Computed values

Pb3Sn3S3Te2Se (Cm)
functional: PBEsol
formation energy from the elements: -0.4 eV per atom